r²SCAN gives Sr₂PtSbO₆ (C2/m, #12) a hole mass (along c) of 1.6 m_e, a hole mass (along b) of 2.4 m_e and a hole mass (normal to the bc plane) of 24 m_e.
r²SCAN predicts that La₃ONS₂ (C2/m, #12) has a hole mass (along b) of 2.9 m_e, a hole mass (at 12° from c) of 3.9 m_e and a hole mass (at 12° from the normal to the bc plane) of 7.7 m_e.
r²SCAN+rVV10 predicts that Ba₄N₂BrCl (R-3m, #166) has a hole mass (in the ab plane) of 1.8 m_e and a hole mass (along c) of 3.2 m_e.
r²SCAN+U predicts that MnMoF₅ (C2/c, #15) has a hole mass (along c) of 1.9 m_e, a hole mass (normal to the bc plane) of 12 m_e and a hole mass (along b) of 17 m_e.
r²SCAN gives PbGa₂O₅ (Cmcm, #63) a hole mass (along c) of 0.54 m_e, a hole mass (along b) of 5.1 m_e and a hole mass (along a) of 8.7 m_e.
r²SCAN+rVV10 predicts that Zn(NH3)2Se4 (P21) has a hole mass (at 4° from [101]) of 0.90 m_e, a hole mass (along b) of 2.7 m_e and a hole mass (at 10° from [10−1]) of 3.0 m_e.
r²SCAN+U gives RaCuFeF₇ (C2, #5) a hole mass (along b) of 6.6 m_e and a hole mass (along c) of 14 m_e.
r²SCAN predicts that double perovskite NaLaMgTeO₆ has a hole mass (along b) of 1.7 m_e, a hole mass (at 3° from a) of 2.6 m_e and a hole mass (at 3° from the normal to the ab plane) of 3.9 m_e.